Simulation summary

According to r2SCAN, K interstitial in a-Ru46W28N26 (initially placed in the largest voids and relaxed, averaged over sites) (remark: a learned potential made the glass) has a Bader charge of K at the saddle point of the lowest-barrier hop of 0.66 e, an atomic volume of K from Bader analysis, saddle point of the easiest hop of 13.8 Å3, an atomic magnetic moment of K at the saddle of the minimum-barrier hop of 0 μB and a distance from K to its nearest atom at the easiest hop's saddle of 2.35 Å.